Computed values

With HSE06, we obtain for Cd on the Zn site in wurtzite zinc oxide (space group P63mc, no. 186) (neutral) a cadmium–oxygen distance for the 3 closest oxygen neighbors of 2.16 Å, a Cd–O stretching force constant for the 3 nearest O neighbors of 7.1 eV/Å², a Cd–O distance (4th nearest O atom) of 2.18 Å and a Cd–O stretching force constant for the 4th nearest O atom of 6.2 eV/Å².